Relaxed structures from a DFT study of these cases:
- MoOF4 adsorbed on a full inhibitor layer of butanethiol (bound by BuSH → C4H9S* + ½ H2; 6.1 per nm²) on bare W(110)
- the reaction MoOF4 → MoOF3* + F* at a full inhibitor layer of butanethiol (bound by BuSH → C4H9S* + ½ H2; 6.1 per nm²) on bare W(110)
- the reaction MoOF4 → MoF4* + O* at a full inhibitor layer of butanethiol (bound by BuSH → C4H9S* + ½ H2; 6.1 per nm²) on bare W(110)
- the reaction [C4H9S]* + MoOF4 → F* + [C4H9S]MoOF3* at a full inhibitor layer of butanethiol (bound by BuSH → C4H9S* + ½ H2; 6.1 per nm²) on bare W(110)
- MoOF4 adsorbed on a full inhibitor layer of butanethiol (bound by BuSH → C4H9S* + ½ H2; 6.1 per nm²), less one molecule per cell, on bare W(110)
- the reaction MoOF4 → MoF4* + O* at a full inhibitor layer of butanethiol (bound by BuSH → C4H9S* + ½ H2; 6.1 per nm²), less one molecule per cell, on bare W(110)
- the reaction MoOF4 → MoOF4* (between the inhibitors) at a full inhibitor layer of butanethiol (bound by BuSH → C4H9S* + ½ H2; 6.1 per nm²), less one molecule per cell, on bare W(110)

They can include metastable forms and reference structures, such as a clean host or a free molecule. Learned potentials proposed many of the starting structures, and made any amorphous part.

A slab (C36F4H81MoOS9W84), relaxed in r2SCAN+rVV10 with the first 42 atoms held:
216
Lattice="12.9382 0 0 -5.9863 11.47 0 0 0 32.5" pbc="T T F"
W 3.862 0.273 6
W 11.586 0.819 6
W 6.373 1.365 6
W 1.159 1.912 6
W 8.883 2.458 6
W 3.669 3.004 6
W -1.545 3.55 6
W 6.179 4.096 6
W 0.965 4.643 6
W 8.69 5.189 6
W 3.476 5.735 6
W -1.738 6.281 6
W 5.986 6.827 6
W 0.772 7.374 6
W 8.497 7.92 6
W 3.283 8.466 6
W -1.931 9.012 6
W 5.793 9.558 6
W 0.579 10.104 6
W -4.635 10.651 6
W 3.09 11.197 6
W 0 0 8.235
W 7.724 0.546 8.235
W 2.51 1.092 8.235
W 10.235 1.639 8.235
W 5.021 2.185 8.235
W -0.193 2.731 8.235
W 7.531 3.277 8.235
W 2.317 3.823 8.235
W 10.042 4.37 8.235
W 4.828 4.916 8.235
W -0.386 5.462 8.235
W 7.338 6.008 8.235
W 2.124 6.554 8.235
W -3.09 7.101 8.235
W 4.635 7.647 8.235
W -0.579 8.193 8.235
W 7.145 8.739 8.235
W 1.931 9.285 8.235
W -3.283 9.832 8.235
W 4.441 10.378 8.235
W -0.772 10.924 8.235
W 3.699 3 10.445
W -1.752 6.285 10.448
W -1.924 9.01 10.44
W -4.625 10.638 10.438
W 3.863 0.271 10.455
W 11.58 0.819 10.501
W 6.382 1.372 10.476
W 1.148 1.894 10.493
W 8.858 2.461 10.469
W -1.519 3.549 10.474
W 6.181 4.125 10.474
W 0.964 4.628 10.477
W 8.674 5.194 10.465
W 3.482 5.727 10.492
W 5.98 6.827 10.476
W 0.767 7.353 10.47
W 8.485 7.91 10.467
W 3.285 8.471 10.484
W 5.798 9.584 10.468
W 0.572 10.114 10.456
W 3.09 11.192 10.507
W 2.529 1.1 12.617
W 4.989 2.199 12.619
W 2.291 3.731 12.611
W 10.08 4.426 12.562
W 2.151 6.504 12.632
W -3.063 7.165 12.641
W 4.662 7.656 12.612
W -0.592 8.223 12.591
W 7.152 8.778 12.64
W -3.272 9.823 12.619
W 7.69 0.473 12.737
W 10.167 1.697 12.69
W 7.515 3.29 12.709
W 1.899 9.222 12.674
W -0.777 10.907 12.66
W -5.945 11.428 12.722
W -0.264 2.726 12.769
W 4.809 4.911 12.772
W -0.414 5.507 12.778
W 7.356 6.043 12.795
W 4.43 10.313 12.772
O 8.465 1.929 13.832
S 11.772 1.166 14.41
S 0.811 4.237 14.413
S 8.59 4.684 14.397
S 3.713 6.463 14.509
S -1.494 6.976 14.542
S -4.144 11.062 14.51
S 4.4 3.352 14.68
S 6.841 7.597 14.712
F 1.856 8.627 14.741
S 0.415 11.148 14.794
F 4.7 10.031 14.926
Mo 2.71 10.468 14.883
H 3.725 0.603 15.593
H 5.876 4.963 15.717
F 9.15 0.664 15.754
H 2.29 1.597 15.84
C 2.677 0.575 15.881
H 6.487 3.321 15.926
H 0.044 8.312 15.869
H -1.628 8.907 15.921
H -4.682 9.141 15.888
C 5.599 3.945 15.992
H 8.956 7.526 15.951
C -0.997 8.018 16.016
H 4.378 8.236 16.006
H 5.359 1.412 16.125
C 1.258 4.732 16.145
H 1.102 5.81 16.136
C 8.03 8.09 16.061
C 12.134 1.285 16.209
H 0.274 1.432 16.226
H 7.138 1.388 16.23
H 2.331 4.53 16.152
C 8.797 4.916 16.211
C 4.129 7.197 16.2
C 6.233 0.78 16.252
H 9.644 5.604 16.261
H 11.646 2.213 16.504
H 5.045 6.668 16.454
H 9.839 3.056 16.57
H 7.901 5.429 16.553
F 2.72 9.859 16.801
H 6.249 10.692 16.817
C 9.073 3.679 17.038
H 4.664 11.418 17.011
C 11.717 0.142 17.107
H 8.184 3.049 17.098
H 2.207 7.622 17.072
H 0.727 2.967 17.236
H -0.527 4.195 17.227
H -2.986 10.428 17.248
C -3.538 11.375 17.222
C 4.923 3.874 17.345
C 0.557 4.041 17.291
H 4.026 4.498 17.325
C 3.125 7.087 17.323
C -1.215 7.285 17.325
H -4.594 11.107 17.327
H -0.562 6.411 17.375
H -2.239 6.903 17.376
C 7.349 7.883 17.404
H 6.43 8.477 17.439
H 0.879 10.537 17.37
H 4.571 2.854 17.525
H 2.88 6.049 17.535
H 7.023 6.842 17.493
C 0.206 11.386 17.503
H -0.801 10.984 17.649
H 3.906 1.099 18.256
H 6.133 5.343 18.348
H 4.002 8.744 18.344
C 2.87 0.783 18.398
H 2.273 1.704 18.391
C 9.502 4.134 18.44
H 10.535 4.497 18.388
H 7.658 1.072 18.513
H 6.699 3.698 18.544
C 5.798 4.315 18.512
H -3.715 7.798 18.461
C -0.959 8.184 18.531
H 0.051 8.598 18.463
H -1.638 9.041 18.479
C 12.034 0.518 18.554
C 1.082 4.529 18.641
C 3.745 7.709 18.577
C 8.224 8.218 18.609
H 0.176 0.612 18.696
C 6.663 0.677 18.736
H 2.156 4.323 18.695
H 8.903 5.006 18.733
H 0.981 5.616 18.706
H -4.58 9.3 18.673
H 11.629 1.515 18.757
H 4.679 7.185 18.814
H 6.017 1.542 18.93
H 9.778 2.106 19.174
H 5.875 9.992 19.371
H 4.387 10.927 19.446
C 9.37 3.06 19.512
C 5.474 10.992 19.549
H 1.873 8.166 19.565
C 2.745 0.089 19.748
H 0.532 2.787 19.813
H 8.323 2.888 19.768
C 0.386 3.869 19.822
H -0.69 4.057 19.805
C 5.067 4.233 19.846
C 2.821 7.671 19.786
H 1.435 10.431 19.804
H -2.637 10.649 19.776
H 4.2 4.899 19.856
H 7.599 6.599 19.914
H -2.148 7.03 19.937
C -1.148 7.466 19.86
C 7.648 7.692 19.918
H 4.707 3.217 20.034
H -0.426 6.656 19.981
H -4.274 11.271 19.962
C 0.75 11.265 19.974
H 2.595 6.646 20.093
H 6.634 8.061 20.086
H -0.229 10.848 20.225
H 9.892 3.346 20.428
H 3.084 0.738 20.558
H 3.269 8.18 20.642
H 5.706 11.27 20.58
H 5.713 4.519 20.678
H -1.016 8.151 20.701
H 7.094 0.352 20.844
H 0.775 4.251 20.768
H 8.259 7.994 20.772

A slab (C36F4H81MoOS9W84), relaxed in r2SCAN+rVV10 with the first 42 atoms held:
216
Lattice="12.9382 0 0 -5.9863 11.47 0 0 0 32.5" pbc="T T F"
W 3.862 0.273 6
W 11.586 0.819 6
W 6.373 1.365 6
W 1.159 1.912 6
W 8.883 2.458 6
W 3.669 3.004 6
W -1.545 3.55 6
W 6.179 4.096 6
W 0.965 4.643 6
W 8.69 5.189 6
W 3.476 5.735 6
W -1.738 6.281 6
W 5.986 6.827 6
W 0.772 7.374 6
W 8.497 7.92 6
W 3.283 8.466 6
W -1.931 9.012 6
W 5.793 9.558 6
W 0.579 10.104 6
W -4.635 10.651 6
W 3.09 11.197 6
W 0 0 8.235
W 7.724 0.546 8.235
W 2.51 1.092 8.235
W 10.235 1.639 8.235
W 5.021 2.185 8.235
W -0.193 2.731 8.235
W 7.531 3.277 8.235
W 2.317 3.823 8.235
W 10.042 4.37 8.235
W 4.828 4.916 8.235
W -0.386 5.462 8.235
W 7.338 6.008 8.235
W 2.124 6.554 8.235
W -3.09 7.101 8.235
W 4.635 7.647 8.235
W -0.579 8.193 8.235
W 7.145 8.739 8.235
W 1.931 9.285 8.235
W -3.283 9.832 8.235
W 4.441 10.378 8.235
W -0.772 10.924 8.235
W 6.372 1.362 10.438
W 3.698 2.993 10.439
W 8.67 5.184 10.449
W -1.766 6.29 10.437
W 8.48 7.922 10.445
W -1.924 9.006 10.437
W -4.627 10.631 10.439
W 3.863 0.263 10.451
W 11.596 0.829 10.509
W 1.155 1.886 10.489
W 8.863 2.449 10.471
W -1.552 3.535 10.514
W 6.17 4.102 10.453
W 0.967 4.642 10.482
W 3.474 5.735 10.519
W 5.974 6.818 10.484
W 0.758 7.353 10.513
W 3.27 8.453 10.524
W 5.804 9.578 10.468
W 0.575 10.107 10.457
W 3.108 11.201 10.498
W 2.573 1.051 12.617
W 5.041 2.158 12.621
W 7.524 3.283 12.628
W 2.378 3.683 12.569
W 9.987 4.417 12.621
W 7.311 6.023 12.646
W -3.108 7.103 12.603
W 7.147 8.746 12.64
W 1.871 9.251 12.645
W -3.266 9.809 12.605
W 7.71 0.53 12.696
W -0.135 2.818 12.731
W -0.557 5.458 12.687
W 4.6 7.656 12.706
W -0.618 8.205 12.672
W 4.533 10.379 12.713
W -0.748 10.894 12.651
W -5.913 11.437 12.736
W 10.141 1.643 12.823
W 4.821 4.912 12.758
W 2.063 6.355 12.822
O 3.48 9.065 13.859
F 1.145 7.952 14.157
S 0.948 4.539 14.329
S 11.959 1.379 14.388
S 9.074 3.181 14.496
S -4.195 10.93 14.529
S 3.798 6.353 14.566
S -1.636 6.94 14.559
S 4.56 3.328 14.694
S 7.015 7.407 14.678
S 0.525 11.127 14.748
Mo 2.952 10.874 14.757
F 4.967 10.509 14.987
H 3.724 0.453 15.491
H 6.146 4.949 15.55
H 2.363 1.55 15.693
H -3.922 8.405 15.653
C 2.683 0.51 15.801
H 10.437 4.647 15.848
H 6.686 3.307 15.886
C 5.825 3.971 15.914
H -0.122 8.328 15.899
H 4.385 8.26 15.912
H -1.767 8.98 15.857
C 9.464 4.182 16.02
H 8.704 4.965 15.967
C 8.228 7.757 16.034
C -1.176 8.073 16.014
F 8.94 0.821 16.094
H 5.251 1.253 16.091
C 0.624 4.91 16.122
C 6.209 0.754 16.21
H 7.007 1.488 16.171
C -0.643 1.589 16.184
H 0.444 1.579 16.206
H -0.458 4.787 16.201
H 0.856 5.975 16.187
C 4.181 7.224 16.176
H 8.666 6.797 16.307
F 2.673 9.712 16.344
H -0.986 2.607 16.387
H 5.108 6.732 16.468
H 10.627 0.541 17.021
H 2.437 4.224 17.049
H 2.214 7.603 16.955
H 7.221 9.407 16.957
H 6.106 11.072 16.975
H 1.145 3.056 17.083
C 11.703 0.603 17.165
C 1.359 4.118 17.175
H 4.316 4.695 17.242
C 7.48 8.374 17.207
C -3.516 11.428 17.198
H 10.103 2.603 17.346
C 9.393 3.429 17.33
C 5.205 4.064 17.294
C 3.147 7.134 17.274
C -1.46 7.397 17.341
H 6.525 7.861 17.347
H -3.048 10.44 17.257
H 1.092 10.612 17.325
H 8.413 2.958 17.427
H -0.926 6.447 17.394
H -2.521 7.155 17.425
H -4.582 11.272 17.391
H 2.948 6.094 17.538
C 0.338 11.389 17.477
H 4.859 3.076 17.618
H -0.61 10.879 17.673
H 4.102 1.082 18.017
H 6.513 5.621 17.998
H 2.55 1.845 18.213
H 3.813 8.923 18.235
C 3.059 0.879 18.261
C 6.16 4.637 18.333
H 7.043 4 18.39
H -2.282 4.793 18.417
H 8.968 5.23 18.423
H 0.024 8.523 18.412
H -3.725 8.816 18.42
H 7.698 1.226 18.451
C 9.648 4.375 18.502
C 3.686 7.871 18.503
C -1.031 8.252 18.528
C 8.248 8.314 18.522
H -1.579 9.199 18.511
C 11.99 1.029 18.606
H -0.17 4.451 18.648
C 0.912 4.603 18.557
H 1.071 5.684 18.622
C 6.746 0.742 18.691
H -1.085 2.113 18.708
H 4.681 7.478 18.743
H 8.475 7.266 18.752
H 0.1 0.839 18.863
H 6.027 1.548 18.89
H 10.021 0.581 19.381
H 1.785 8.118 19.52
H 7.255 9.98 19.478
H 5.149 10.696 19.459
C 11.061 0.308 19.578
H 2.703 3.97 19.61
C 2.971 0.319 19.673
C 1.617 3.91 19.715
C 5.538 4.751 19.717
H 4.654 5.392 19.705
C 2.789 7.741 19.726
C 7.477 8.931 19.679
H -2.502 10.826 19.748
H 1.345 2.854 19.77
H 6.524 8.419 19.835
H 1.682 10.576 19.758
C 9.477 3.715 19.863
H -0.69 6.626 19.927
C -1.258 7.558 19.864
C 0.929 11.348 19.934
H 1.935 0.158 19.98
H 10.192 2.902 20.003
H 8.476 3.289 19.974
H 2.693 6.699 20.045
H -2.314 7.31 20.002
H 5.231 3.768 20.087
H -0.006 10.846 20.198
H 3.432 0.997 20.395
H 6.244 5.171 20.439
H 11.289 0.552 20.618
H 3.187 8.309 20.571
H 8.044 8.882 20.611
H 1.346 4.371 20.667
H 9.626 4.434 20.671
H -0.949 8.191 20.699
H 7.233 0.467 20.797

A slab (C36H81S9W84), relaxed in r2SCAN+rVV10 with the first 42 atoms held:
210
Lattice="12.9382 0 0 -5.9863 11.47 0 0 0 27.5" pbc="T T F"
W 3.862 0.273 6
W 11.586 0.819 6
W 6.373 1.365 6
W 1.159 1.912 6
W 8.883 2.458 6
W 3.669 3.004 6
W -1.545 3.55 6
W 6.179 4.096 6
W 0.965 4.643 6
W 8.69 5.189 6
W 3.476 5.735 6
W -1.738 6.281 6
W 5.986 6.827 6
W 0.772 7.374 6
W 8.497 7.92 6
W 3.283 8.466 6
W -1.931 9.012 6
W 5.793 9.558 6
W 0.579 10.104 6
W -4.635 10.651 6
W 3.09 11.197 6
W 0 0 8.235
W 7.724 0.546 8.235
W 2.51 1.092 8.235
W 10.235 1.639 8.235
W 5.021 2.185 8.235
W -0.193 2.731 8.235
W 7.531 3.277 8.235
W 2.317 3.823 8.235
W 10.042 4.37 8.235
W 4.828 4.916 8.235
W -0.386 5.462 8.235
W 7.338 6.008 8.235
W 2.124 6.554 8.235
W -3.09 7.101 8.235
W 4.635 7.647 8.235
W -0.579 8.193 8.235
W 7.145 8.739 8.235
W 1.931 9.285 8.235
W -3.283 9.832 8.235
W 4.441 10.378 8.235
W -0.772 10.924 8.235
W 8.877 2.467 10.45
W 3.685 2.997 10.442
W -4.624 10.65 10.446
W 3.857 0.275 10.45
W 11.588 0.818 10.484
W 6.382 1.353 10.452
W 1.164 1.912 10.493
W -1.544 3.557 10.498
W 6.17 4.102 10.458
W 0.973 4.639 10.491
W 8.692 5.186 10.457
W 3.472 5.741 10.503
W -1.749 6.287 10.453
W 5.989 6.83 10.477
W 0.752 7.361 10.485
W 8.489 7.92 10.455
W 3.276 8.449 10.473
W -1.925 9.01 10.454
W 5.792 9.562 10.496
W 0.578 10.098 10.465
W 3.103 11.204 10.49
W 7.712 0.55 12.619
W 2.518 1.1 12.621
W 5.018 2.168 12.64
W -0.206 2.707 12.608
W 7.522 3.266 12.629
W 10.038 4.368 12.625
W 4.849 4.899 12.625
W -3.098 7.095 12.624
W -0.594 8.202 12.638
W 7.159 8.744 12.614
W -3.279 9.822 12.633
W 4.391 10.29 12.629
W -0.789 10.925 12.643
W 2.344 3.788 12.733
W 7.338 5.995 12.658
W 2.119 6.604 12.676
W 1.886 9.29 12.667
W 10.196 1.635 12.769
W -0.425 5.477 12.781
W 4.638 7.612 12.802
W -5.963 11.433 12.758
S 11.249 0.236 14.438
S 9.066 3.071 14.516
S 0.673 4.1 14.457
S -1.569 6.865 14.521
S 6.58 7.36 14.537
S 0.795 10.635 14.484
S -4.14 11.105 14.52
S 4.247 3.436 14.561
S 3.335 6.803 14.756
H 3.704 0.599 15.721
H 6.876 1.228 15.739
H 2.466 8.888 15.705
H 6.265 3.984 15.755
H 9.11 5.096 15.824
H 8.473 8.163 15.801
H -1.406 8.894 15.814
C 7.263 0.227 15.957
H 8.355 0.262 15.957
C 2.641 0.525 15.971
H 2.222 1.535 15.983
C 5.211 4.139 16.005
C 9.557 4.112 15.999
H 10.644 4.216 15.957
H 4.999 5.21 16.012
C -1.023 7.886 15.998
H 0.07 7.92 15.963
C 3.21 8.155 16.023
C 7.396 8.181 16
H 4.189 8.644 16.012
H 7.062 9.222 15.986
H -0.168 0.946 16.112
C 11.683 0.855 16.138
H 11.25 1.856 16.176
C 1.079 4.699 16.176
H 2.168 4.762 16.178
H 0.679 5.714 16.2
H 0.942 2.835 17.246
H 7.983 3.362 17.247
H 7.378 6.432 17.247
H -2.653 7.243 17.236
H -3.139 10.242 17.192
H 5.661 10.456 17.201
H -0.382 11.106 17.184
C 0.714 11.114 17.238
H 4.14 11.323 17.24
H 5.122 2.422 17.298
H 9.461 2.438 17.348
H 3.69 3.426 17.343
C 4.786 3.466 17.295
C 9.074 3.462 17.282
H -0.537 3.78 17.272
C 0.556 3.858 17.317
C -1.557 7.28 17.281
H 5.916 7.391 17.338
C 7.01 7.466 17.279
H 1.017 10.064 17.325
C -3.608 11.233 17.255
C 5.226 11.458 17.284
H -1.227 6.237 17.364
C 2.91 7.552 17.387
H -4.684 11.046 17.358
H 3.461 6.607 17.494
H 1.849 7.284 17.452
H 3.961 0.656 18.41
H 6.824 1.451 18.403
H -1.463 9.088 18.444
C 7.156 0.409 18.477
C 2.881 0.499 18.493
H 8.252 0.452 18.487
H 2.44 1.503 18.517
C 5.308 4.191 18.533
C 9.483 4.241 18.529
H 6.398 4.275 18.476
H 10.571 4.372 18.532
H 4.934 5.221 18.525
H 9.066 5.253 18.476
C -1.116 8.051 18.522
H -0.022 8.107 18.541
C 7.535 8.169 18.527
H 8.627 8.246 18.47
H 4.354 8.69 18.491
H 7.168 9.202 18.535
H 2.773 9.427 18.45
C 11.612 0.626 18.614
H -0.235 0.731 18.64
H 11.218 1.648 18.648
C 3.283 8.463 18.551
C 0.977 4.479 18.651
H 2.069 4.566 18.673
H 0.597 5.506 18.701
C 4.906 3.507 19.834
C 9.046 3.563 19.821
H 7.496 6.441 19.844
H -2.713 7.379 19.834
C -1.62 7.428 19.817
C 7.124 7.469 19.816
H -2.982 10.237 19.8
C -3.426 11.236 19.79
H -0.423 11.225 19.803
C 0.67 11.262 19.776
C 5.154 11.325 19.839
H 5.292 2.485 19.879
H 9.487 2.566 19.91
H 0.901 2.678 19.864
H 3.817 3.447 19.924
H 7.96 3.44 19.857
H -0.592 3.615 19.883
C 0.499 3.695 19.866
H -1.249 6.405 19.932
H 6.035 7.424 19.903
C 2.963 7.842 19.904
H 1.032 10.237 19.888
H 5.575 10.316 19.862
H -4.506 11.112 19.915
H 4.065 11.226 19.851
H 3.482 6.886 20.026
H 1.891 7.643 20.004
H 6.992 0.362 20.646
H 2.937 0.308 20.66
H 5.284 4.046 20.705
H 9.346 4.14 20.698
H -1.298 8 20.69
H 7.509 7.989 20.696
H 3.26 8.493 20.729
H 11.44 0.361 20.76
H 0.813 4.177 20.794

A slab (C36F4H81MoOS9W84), relaxed in r2SCAN+rVV10 with the first 42 atoms held:
216
Lattice="12.9382 0 0 -5.9863 11.47 0 0 0 32.5" pbc="T T F"
W 3.862 0.273 6
W 11.586 0.819 6
W 6.373 1.365 6
W 1.159 1.912 6
W 8.883 2.458 6
W 3.669 3.004 6
W -1.545 3.55 6
W 6.179 4.096 6
W 0.965 4.643 6
W 8.69 5.189 6
W 3.476 5.735 6
W -1.738 6.281 6
W 5.986 6.827 6
W 0.772 7.374 6
W 8.497 7.92 6
W 3.283 8.466 6
W -1.931 9.012 6
W 5.793 9.558 6
W 0.579 10.104 6
W -4.635 10.651 6
W 3.09 11.197 6
W 0 0 8.235
W 7.724 0.546 8.235
W 2.51 1.092 8.235
W 10.235 1.639 8.235
W 5.021 2.185 8.235
W -0.193 2.731 8.235
W 7.531 3.277 8.235
W 2.317 3.823 8.235
W 10.042 4.37 8.235
W 4.828 4.916 8.235
W -0.386 5.462 8.235
W 7.338 6.008 8.235
W 2.124 6.554 8.235
W -3.09 7.101 8.235
W 4.635 7.647 8.235
W -0.579 8.193 8.235
W 7.145 8.739 8.235
W 1.931 9.285 8.235
W -3.283 9.832 8.235
W 4.441 10.378 8.235
W -0.772 10.924 8.235
W 8.888 2.478 10.447
W 6.17 4.109 10.425
W -4.654 10.665 10.403
W 3.866 0.294 10.455
W 11.585 0.812 10.474
W 6.376 1.355 10.466
W 1.162 1.908 10.491
W 3.685 2.994 10.459
W -1.553 3.559 10.523
W 0.977 4.63 10.481
W 8.703 5.193 10.496
W 3.459 5.744 10.477
W -1.742 6.283 10.491
W 5.985 6.835 10.477
W 0.74 7.362 10.48
W 8.482 7.918 10.459
W 3.272 8.445 10.456
W -1.923 8.997 10.464
W 5.789 9.547 10.502
W 0.585 10.092 10.47
W 3.11 11.206 10.477
W -3.283 9.851 12.475
W 7.772 0.577 12.6
W -0.203 2.664 12.624
W 7.497 3.269 12.627
W 4.816 4.917 12.589
W 7.287 5.933 12.643
W 1.92 9.296 12.627
W 4.411 10.258 12.614
W 2.481 1.089 12.681
W 5.041 2.269 12.654
W 2.314 3.8 12.703
W 2.072 6.604 12.663
W 7.181 8.686 12.686
W -0.732 10.877 12.714
W 10.252 1.607 12.767
W 10.008 4.284 12.771
W -0.416 5.47 12.791
W -3.076 7.04 12.751
W 4.624 7.602 12.826
W -0.576 8.223 12.751
W -5.902 11.406 12.773
O -4 8.515 13.9
F 4.397 0.866 14.056
S 11.25 0.143 14.407
S 0.667 3.963 14.45
S 1.004 10.733 14.421
S 8.907 2.795 14.526
S -2.079 5.783 14.548
S 6.424 7.308 14.52
S 4.291 3.619 14.564
S 3.241 6.739 14.742
Mo -2.286 9.339 14.69
S -4.132 11.215 14.666
F -0.484 8.324 14.863
H 2.361 8.794 15.722
H 6.266 4.151 15.831
H 6.152 0.748 16.024
H 7.948 8.458 15.985
F -1.499 10.539 15.995
C 7.024 0.092 16.072
H 7.928 0.696 16.053
H 3.217 1.048 16.099
H 1.529 1.589 16.114
C 5.202 4.225 16.073
H 8.774 4.586 16.104
H 4.93 5.279 16.144
H -1.081 7.171 16.139
C 3.023 8.003 16.071
C 6.925 8.11 16.129
C 11.526 0.641 16.166
C 2.18 0.723 16.198
H 11.275 1.702 16.179
H 2.207 3.588 16.195
C 9.168 3.575 16.226
C 1.238 4.085 16.217
H 4.021 8.428 16.219
H 6.252 8.963 16.239
H 12.599 0.534 16.303
H 10.251 3.637 16.331
H 1.425 5.152 16.338
H -0.525 5.527 16.306
C -1.406 6.152 16.277
F -3.014 8.473 16.369
H 7.327 6.178 16.915
H 0.401 9.72 16.985
H 3.697 11.368 16.988
H -0.718 3.747 17.111
H 7.443 2.773 17.236
H 5.048 10.277 17.185
C 4.768 11.334 17.208
H 5.268 2.467 17.331
H 3.717 3.261 17.297
C 0.335 3.531 17.306
C 4.794 3.456 17.318
H 2.865 6.265 17.327
C 6.855 7.105 17.263
H 1.428 7.278 17.326
C 2.524 7.309 17.337
C 0.973 10.611 17.253
H 8.895 1.817 17.443
H 0.409 2.443 17.351
C 8.524 2.844 17.389
H -3.268 6.302 17.362
H -3.453 10.449 17.387
C -2.223 6.051 17.542
H 5.815 6.849 17.489
H 1.983 10.286 17.509
C -4.001 11.391 17.471
H -5.056 11.125 17.607
H -2.183 5.04 17.945
H 5.296 0.111 18.141
H -1.927 8.037 18.272
H 8.556 7.958 18.25
H 3.543 0.937 18.526
H -0.546 6.993 18.524
C 7.573 7.571 18.532
C 0.31 11.273 18.456
C 11.029 0.443 18.596
H 10.788 1.512 18.593
C 5.109 4.207 18.61
H 0.537 5.198 18.646
H 4.628 5.191 18.572
C -1.641 7.027 18.575
C 3.024 7.937 18.63
H 4.119 7.926 18.612
C 2.487 0.701 18.682
H 6.841 0.715 18.726
H 1.976 1.667 18.745
C 8.815 3.537 18.722
C 0.738 4.123 18.656
H 6.183 4.405 18.673
H 8.467 4.574 18.677
H 2.737 8.988 18.675
H 6.595 9.499 18.735
H 12.105 0.385 18.802
H 1.824 4.027 18.773
H 9.899 3.596 18.857
H 7.743 6.695 19.17
C 6.817 8.615 19.337
H -0.345 9.445 19.405
H 3.195 11.243 19.507
H -1.05 3.549 19.742
H 5.872 8.215 19.711
C 0.202 10.354 19.665
C 4.27 11.212 19.703
C 0.035 3.471 19.838
H 4.559 10.163 19.781
H 0.281 2.409 19.913
H 5.033 2.442 19.88
H 7.137 2.746 19.853
C 8.22 2.836 19.932
H 3.545 3.371 19.863
C 4.634 3.459 19.85
H 2.812 6.169 19.876
C 2.52 7.223 19.877
H 1.429 7.264 19.937
H -3.178 10.436 19.935
H 8.627 1.83 20.046
C -2.079 6.734 20.003
H 1.186 10.053 20.036
C -3.669 11.412 19.989
H -3.165 6.773 20.101
H 7.4 8.946 20.199
H -4.725 11.237 20.21
H -1.753 5.741 20.324
H -0.327 10.841 20.488
H 10.435 0.214 20.671
H -1.657 7.461 20.701
H 2.748 0.491 20.83
H 8.441 3.389 20.847
H 0.32 3.949 20.778
H 4.939 3.968 20.767
H 2.918 7.68 20.786
